Computed values

a-InGaZnO4 (cooling rate 270 K/ps), Ga atom (with a share of the trapped electrons; neighbours O at 1.84, 1.88 and 1.97 Å; nearest metal Zn at 2.52 Å; 1.47 Å from the defect) at an O vacancy (charge 0; the missing O was bonded to 1 Ga and 2 Zn; nearest metals Ga at 1.5 Å, Zn at 1.7 Å, Zn at 1.9 Å, Ga at 2.7 Å and Ga at 2.7 Å) by HSE06 on r2SCAN geometries (remark: such values missed their lab check; a learned potential made the glass; includes a lasting rearrangement of the glass; the sign means little, as η is near 1) -> ⁷¹Ga NMR quadrupolar coupling parameter C_Q -16.4 MHz, η (EFG) 0.91